[RPBE on rescaled rev-vdW-DF2 geometries] P in place of one Al atom 2.9 Å below the Al-terminated NiAl(100) surface (remark: the same calculation in rev-vdW-DF2 missed its lab check on pure metals; reference state: run without spin, though it may be magnetic): segregation energy E_seg with respect to the same type of site at a depth of 5.7 Å (negative if this site is favoured) = 0.10 eV